{"formula": "Mg2Sc2Ag3", "sg": "R-3m", "case": "(10-11) surface, 8.1 Å film", "xc": "HSE12s", "calculated bandgap energy [eV]": 0.00}
{"formula": "Ba3Mg6CuAg2In3", "sg": "Fmm2", "xc": "SOGGA", "remark": "doubtful: it includes the strain energy of another functional's geometry", "heat of formation [eV per atom]": -0.19}
{"formula": "HfS2Cl2", "case": "I substituting for Cl (ICl) in a sheet, on 1 of 12 sublattice sites", "xc": "WC", "electron affinity χ [eV]": 4.33}
{"formula": "CdPbTa2O7", "sg": "Imma", "xc": "DFT-PBEsol", "CBM effective mass [mₑ]": 0.76}
{"formula": "monoclinic HfTiNi2", "sg": "P21/m", "case": "(100) facet, film 4.7 angstroms in thickness", "xc": "DFT-r2SCAN", "remark": "doubtful", "DOS near E_F (about ±0.2 eV) [states/eV per atom]": 0.866}
{"formula": "tetragonal CaZrIr4Si4", "sg": "P4/mmm", "xc": "TM", "DOS near E_F (about ±0.4 eV) [states/eV per atom]": 0.302}
{"formula": "hexagonal CoPt5", "sg": "P-62m", "case": "(10-10) facet, film 12.3 angstroms in thickness", "xc": "HISS", "DOS near E_F (about ±0.2 eV) [states/eV per atom]": 0.420, "spin polarization ratio near the Fermi energy [%]": -34.92, "maximum site-projected spin moment [μ_B]": 2.620}
{"formula": "tetragonal BaMg2AuZn", "sg": "I4mm", "case": "neutral Ba-site vacancy (VBa), 25-atom host supercell", "xc": "HISS", "DOS near E_F (about ±0.4 eV) [states/eV per atom]": 0.539}
{"formula": "FeB-type ZrGe", "case": "(001) facet, film 13.4 angstroms in thickness", "xc": "HSEsol", "remark": "doubtful: it includes the strain energy of another functional's geometry", "specific surface energy [J/m^2]": 1.65}
{"formula": "orthorhombic Sc3Se", "sg": "Cmcm", "case": "(001) facet, film 12.7 angstroms in thickness", "xc": "vdW-DF3-opt2", "DOS near E_F (about ±0.2 eV) [states/eV per atom]": 1.251}
{"formula": "monoclinic Pd3NiGe4", "sg": "Pm", "case": "Sn substituting for Ge (SnGe) (next to 2 Ge, 2 Ni and 4 Pd), on 1 of 16 sublattice sites", "xc": "r2SCAN+SOC", "remark": "doubtful: it includes the strain energy of another functional's geometry", "ΔE_sub [eV]": 0.11}
{"formula": "RuNiCuAl2", "sg": "I4mm", "case": "(110) surface, 4.2 Å film", "xc": "DFT-PBEsol", "DOS near E_F (about ±0.2 eV) [states/eV per atom]": 1.031}
{"formula": "orthorhombic Rb3TaS2Se2", "sg": "Fmm2", "xc": "DFT-PBEsol", "Voigt–Reuss–Hill shear modulus [GPa]": 6.53, "VRH Young's modulus [GPa]": 17.29, "ν (Hill average)": 0.323}
{"formula": "tetragonal Ti2CrZn", "sg": "P4/mmm", "xc": "PET-OMat-S (machine-learned potential)", "remark": "without LO-TO splitting", "maximum zone-center phonon frequency (no LO-TO splitting) [1/cm]": 279}
{"formula": "cubic MnAl", "sg": "Pm-3m", "measured": "a = 2.98 Å (CsCl type)", "xc": "DFT-r2SCAN", "unit-cell edge length a [Å]": 3.026}
{"formula": "SeO2", "sg": "Pmc21", "case": "Sb substituting for Se (site 2 of 2), 1 in 8", "xc": "rVV10", "calculated largest eigenvalue gap in the neighborhood of the Fermi level [eV]": 1.917, "calculated ε(lowest unoccupied) − ε(highest occupied) [eV]": 0.315}